PW6B95-D3(BJ)//ωB97X-D3(BJ) gives the gas-phase ligand exchange Sc(MeCp)3 + AlCl3 → Sc(MeCp)2Cl + Al(MeCp)Cl2 (remark: not checked against measurements) an enthalpy of reaction at 298 K of -53.3 kJ mol⁻¹.
CCSD(T)//ωB97X-D3(BJ) predicts that gas-phase silyl group transfer between Ga(CH$_{3}$)$_{3}$ and Si$_{2}$Cl$_{6}$ producing Ga(SiCl$_{3}$)(CH$_{3}$)$_{2}$ and SiCl$_{3}$CH$_{3}$ (remark: not checked against measurements) has an enthalpy of reaction at 298 K of -55.1 kJ mol⁻¹.
r²SCAN-D4//ωB97X-D3(BJ) predicts that the ligand redistribution HfF$_{4}$(g) + SnCl$_{4}$(g) → HfClF$_{3}$(g) + SnCl$_{3}$F(g) (remark: not checked against measurements) has an enthalpy of reaction at 298 K of 49.5 kJ mol⁻¹.
PBE0-D3(BJ)//ωB97X-D3(BJ) predicts that the gas-phase ligand exchange Mo(CH2CHCH2)Cp(CO)2 + AlI3 → MoCpI(CO)2 + Al(CH2CHCH2)I2 (remark: not checked against measurements) has an enthalpy of reaction at 298 K of 125.9 kJ mol⁻¹.
PBE0-D3(BJ)//ωB97X-D3(BJ) gives the gas-phase reaction of WOF$_{4}$ with SiH$_{3}$N(CH$_{3}$)$_{2}$ to give WO(N(CH$_{3}$)$_{2}$)F$_{3}$ and SiH$_{3}$F (remark: not checked against measurements) an enthalpy of reaction at 298 K of -53.9 kJ mol⁻¹.
ωB97M-V//ωB97X-D3(BJ) gives the gas-phase oxidative addition WCp2 + PH3 → WH(PH2)Cp2 (remark: this method missed its lab check on transition metals' reaction enthalpies; strong spin-orbit coupling is left out) an enthalpy of reaction at 298 K of -161.0 kJ mol⁻¹, a Gibbs free energy change for the reaction at 100 °C and 1 bar of -99.7 kJ mol⁻¹, a Gibbs free energy change for the reaction at 200 °C and 1 bar of -83.5 kJ mol⁻¹, a Gibbs free energy change for the reaction at 300 °C and 1 bar of -67.6 kJ mol⁻¹ and a Gibbs free energy change for the reaction at 400 °C and 1 bar of -51.9 kJ mol⁻¹.
PBE0-D3(BJ)//ωB97X-D3(BJ) predicts that the gas-phase ligand exchange Cu(dmap)2 + Al(CH3)2Cl → Cu(dmap)Cl + Al(dmap)(CH3)2 (dmap: 1-dimethylamino-2-propoxide) (remark: not checked against measurements) has an enthalpy of reaction at 298 K of -68.6 kJ mol⁻¹.
ωB97M-V//ωB97X-D3(BJ) predicts that the gas-phase formation of Ge(NH$_{2}$)$_{4}$ and H$_{2}$ from GeH(NH$_{2}$)$_{3}$ and NH$_{3}$ by protonolysis has an enthalpy of reaction at 298 K of -18.4 kJ mol⁻¹, a Gibbs free energy change for the reaction at 100 °C and 1 bar of -1.8 kJ mol⁻¹, a Gibbs free energy change for the reaction at 200 °C and 1 bar of 2.0 kJ mol⁻¹, a Gibbs free energy change for the reaction at 300 °C and 1 bar of 5.4 kJ mol⁻¹ and a Gibbs free energy change for the reaction at 400 °C and 1 bar of 8.4 kJ mol⁻¹.
r²SCAN-D4//ωB97X-D3(BJ) gives the gas-phase protolysis NiCp2 + CH3C(O)OH → Ni(CH3C(O)O)Cp + CpH (remark: the same calculation in ωB97M-V missed its lab check on transition metals' reaction enthalpies) an enthalpy of reaction at 298 K of 41.9 kJ mol⁻¹.
r²SCAN-D4//ωB97X-D3(BJ) gives the gas-phase protolysis Sn(NH2)Cl3 + NH3 → Sn(NH2)2Cl2 + HCl an enthalpy of reaction at 298 K of 69.7 kJ mol⁻¹.
ωB97M-V//ωB97X-D3(BJ) predicts that the gas-phase ligand exchange SiHBr3 + SiH4 → SiH2Br2 + SiH3Br (remark: not checked against measurements) has an enthalpy of reaction at 298 K of 2.1 kJ mol⁻¹, a Gibbs free energy change for the reaction at 100 °C and 1 bar of -5.5 kJ mol⁻¹, a Gibbs free energy change for the reaction at 200 °C and 1 bar of -7.7 kJ mol⁻¹, a Gibbs free energy change for the reaction at 300 °C and 1 bar of -10.0 kJ mol⁻¹ and a Gibbs free energy change for the reaction at 400 °C and 1 bar of -12.3 kJ mol⁻¹.
PBE0-D3(BJ)//ωB97X-D3(BJ) predicts that the gas-phase ligand exchange VOCl3 + Al(C2H5)3 → VO(C2H5)Cl2 + Al(C2H5)2Cl (remark: not checked against measurements) has an enthalpy of reaction at 298 K of -70.6 kJ mol⁻¹.
PW6B95-D3(BJ)//ωB97X-D3(BJ) predicts that the gas-phase insertion VOCl3 + SiCl2 → VO(SiCl3)Cl2 (remark: the same calculation in ωB97M-V missed its lab check on transition metals' reaction enthalpies; a species has a lower, rearranged form) has an enthalpy of reaction at 298 K of -126.2 kJ mol⁻¹.
PW6B95-D3(BJ)//ωB97X-D3(BJ) gives the gas-phase formation of Al(CH$_{3}$CH$_{2}$O)F$_{2}$ and HF from AlF$_{3}$ and CH$_{3}$CH$_{2}$OH by protonolysis an enthalpy of reaction at 298 K of 39.2 kJ mol⁻¹.
ωB97M-V//ωB97X-D3(BJ) predicts that the gas-phase reaction Mo(CO)5 + Si(OH)3(Si(OH)3) → Mo(Si(OH)3)2(CO)5 (second reactant: a molecular model of an oxygen vacancy, which is an Si-Si bond; surface modeled: silica) (remark: not checked against measurements) has an enthalpy of reaction at 298 K of -109.6 kJ mol⁻¹, a Gibbs free energy change for the reaction at 100 °C and 1 bar of -28.2 kJ mol⁻¹, a Gibbs free energy change for the reaction at 200 °C and 1 bar of -6.6 kJ mol⁻¹, a Gibbs free energy change for the reaction at 300 °C and 1 bar of 14.9 kJ mol⁻¹ and a Gibbs free energy change for the reaction at 400 °C and 1 bar of 36.1 kJ mol⁻¹.
PBE0-D3(BJ)//ωB97X-D3(BJ) gives the homogeneous gas reaction RuCl4 + CH3 → RuCl3 + CH3Cl (abstraction route) (remark: the same calculation in ωB97M-V missed its lab check on transition metals' reaction enthalpies; a ground state's spin is unsure) an enthalpy of reaction at 298 K of -112.6 kJ mol⁻¹.
PBE0-D3(BJ)//ωB97X-D3(BJ) predicts that the gas-phase formation of Al(OH)$_{3}$ and CH$_{4}$ from Al(CH$_{3}$)(OH)$_{2}$ and H$_{2}$O by protonolysis has an enthalpy of reaction at 298 K of -124.4 kJ mol⁻¹.
PW6B95-D3(BJ)//ωB97X-D3(BJ) predicts that the gas-phase protolysis SiI2(OCH3)2 + HI → SiI3OCH3 + CH3OH has an enthalpy of reaction at 298 K of 39.6 kJ mol⁻¹.
PBE0-D3(BJ)//ωB97X-D3(BJ) gives the gas-phase protolysis TaH3Cp2 + N2H4 → TaH3(NH2NH)Cp + CpH (remark: the same calculation in ωB97M-V missed its lab check on transition metals' reaction enthalpies) an enthalpy of reaction at 298 K of 96.3 kJ mol⁻¹.
r²SCAN-D4//ωB97X-D3(BJ) gives the gas-phase formation of Ta(CH$_{3}$)Cl$_{2}$F$_{2}$ and CH$_{4}$ from Ta(CH$_{3}$)$_{2}$Cl$_{2}$F and HF by protonolysis (remark: the same calculation in ωB97M-V missed its lab check on transition metals' reaction enthalpies) an enthalpy of reaction at 298 K of -187.7 kJ mol⁻¹.
r²SCAN-D4//ωB97X-D3(BJ) gives the gas-phase protolysis TaHCp2(OH)2 + H2O → TaCp2(OH)3 + H2 (remark: the same calculation in ωB97M-V missed its lab check on transition metals' reaction enthalpies) an enthalpy of reaction at 298 K of -74.0 kJ mol⁻¹.
ωB97M-V//ωB97X-D3(BJ) predicts that gas-phase protolytic ligand exchange between YCl$_{3}$ and CH$_{3}$CH(CH$_{3}$)OH forming Y(CH$_{3}$CH(CH$_{3}$)O)Cl$_{2}$ and HCl (remark: this method missed its lab check on transition metals' reaction enthalpies) has an enthalpy of reaction at 298 K of 27.0 kJ mol⁻¹, a Gibbs free energy change for the reaction at 100 °C and 1 bar of 31.5 kJ mol⁻¹, a Gibbs free energy change for the reaction at 200 °C and 1 bar of 33.4 kJ mol⁻¹, a Gibbs free energy change for the reaction at 300 °C and 1 bar of 35.2 kJ mol⁻¹ and a Gibbs free energy change for the reaction at 400 °C and 1 bar of 37.0 kJ mol⁻¹.
PW6B95-D3(BJ)//ωB97X-D3(BJ) predicts that the gas-phase protolysis SiCl(CH3)3 + HI → SiClI(CH3)2 + CH4 has an enthalpy of reaction at 298 K of -85.9 kJ mol⁻¹.
r²SCAN-D4//ωB97X-D3(BJ) predicts that the gas-phase formation of Hf(CH$_{3}$O)$_{2}$I$_{2}$ and CH$_{3}$OH from Hf(CH$_{3}$O)$_{3}$I and HI by protonolysis (remark: the same calculation in ωB97M-V missed its lab check on transition metals' reaction enthalpies) has an enthalpy of reaction at 298 K of -8.5 kJ mol⁻¹.
PW6B95-D3(BJ)//ωB97X-D3(BJ) predicts that the ligand-exchange reaction ZrCl$_{4}$ + Al(N(CH$_{3}$)$_{2}$)3 → Zr(N(CH$_{3}$)$_{2}$)Cl$_{3}$ + Al(N(CH$_{3}$)$_{2}$)2Cl in the gas phase (remark: not checked against measurements) has an enthalpy of reaction at 298 K of -22.8 kJ mol⁻¹.
ωB97M-V//ωB97X-D3(BJ) predicts that the gas-phase formation of SiH$_{2}$IOCH(CH$_{3}$)$_{2}$ and HI from SiH$_{2}$I$_{2}$ and CH$_{3}$CH(CH$_{3}$)OH by protonolysis has an enthalpy of reaction at 298 K of -32.5 kJ mol⁻¹, a Gibbs free energy change for the reaction at 100 °C and 1 bar of -23.3 kJ mol⁻¹, a Gibbs free energy change for the reaction at 200 °C and 1 bar of -20.3 kJ mol⁻¹, a Gibbs free energy change for the reaction at 300 °C and 1 bar of -17.3 kJ mol⁻¹ and a Gibbs free energy change for the reaction at 400 °C and 1 bar of -14.3 kJ mol⁻¹.
ωB97M-V//ωB97X-D3(BJ) predicts that the gas-phase formation of Ta(CH$_{3}$O)$_{3}$Cl$_{2}$ and CH$_{4}$ from Ta(CH$_{3}$O)$_{2}$(CH$_{3}$)Cl$_{2}$ and CH$_{3}$OH by protonolysis (remark: this method missed its lab check on transition metals' reaction enthalpies) has an enthalpy of reaction at 298 K of -153.5 kJ mol⁻¹, a Gibbs free energy change for the reaction at 100 °C and 1 bar of -141.0 kJ mol⁻¹, a Gibbs free energy change for the reaction at 200 °C and 1 bar of -137.0 kJ mol⁻¹, a Gibbs free energy change for the reaction at 300 °C and 1 bar of -132.9 kJ mol⁻¹ and a Gibbs free energy change for the reaction at 400 °C and 1 bar of -128.6 kJ mol⁻¹.
PBE0-D3(BJ)//ωB97X-D3(BJ) predicts that the gas-phase conversion of RuF5 to RuClF4 via protonolysis by HCl with release of HF (remark: the same calculation in ωB97M-V missed its lab check on transition metals' reaction enthalpies) has an enthalpy of reaction at 298 K of -65.3 kJ mol⁻¹.
r²SCAN-D4//ωB97X-D3(BJ) (ωB97X-V for some structures) predicts that Ni(CO)$_{3}$ + N$_{2}$H$_{4}$ → Ni(NH$_{2}$)$_{2}$(CO)$_{3}$ (gas phase, oxidative addition) (remark: the same calculation in ωB97M-V missed its lab check on transition metals' reaction enthalpies; a species has a lower, rearranged form; a species is a high-lying triplet, not what would really form) has an enthalpy of reaction at 298 K of 116.5 kJ mol⁻¹.
PW6B95-D3(BJ)//ωB97X-D3(BJ) gives the ligand redistribution TiH$_{2}$F$_{2}$(g) + SiH$_{4}$(g) → TiH$_{3}$F(g) + SiH$_{3}$F(g) (remark: not checked against measurements) an enthalpy of reaction at 298 K of 110.4 kJ mol⁻¹.
CCSD(T)//ωB97X-D3(BJ) gives IrH(CO)$_{3}$ + SiH$_{2}$Cl$_{2}$ → IrH(SiH$_{2}$Cl)Cl(CO)$_{3}$ (gas phase, oxidative addition) (remark: the same calculation in ωB97M-V missed its lab check on transition metals' reaction enthalpies) an enthalpy of reaction at 298 K of -45.6 kJ mol⁻¹.
PW6B95-D3(BJ)//ωB97X-D3(BJ) gives the gas-phase formation of SiH$_{2}$(OH)$_{2}$ and HCl from SiH$_{2}$ClOH and H$_{2}$O by protonolysis an enthalpy of reaction at 298 K of -5.2 kJ mol⁻¹.